Simulation summary

Formula  Functional  Remark  Thermochemical threshold at 0 K [eV]
the gas-phase dissociative ionization e⁻ + Ta(O)Me2 → TaMe2⁺ + O + 2 e⁻  B2GP-PLYP-D3(BJ)//ωB97X-D3(BJ)  not checked against measurements  14.99
gas-phase dissociative ionization e⁻ + AlMe(OtBu) → AlMe⁺ + OtBu + 2 e⁻  CCSD(T)//ωB97X-D3(BJ)  not checked against measurements  11.32